Simulation summary

Crystal, Space group, Functional, Mean distance d_avg of the 4 nearest atoms from the Zr site [Å]
ZrSi2N4, "Cc, monoclinic", DFT-PBEsol, 2.104
ZrSiN2O, "Cc, monoclinic", DFT-PBEsol, 2.070
Zr2SiN4, "Pm, monoclinic", DFT (LDA), 2.033
Zr3Si3N8, "Pm, monoclinic", DFT-PBE, 2.057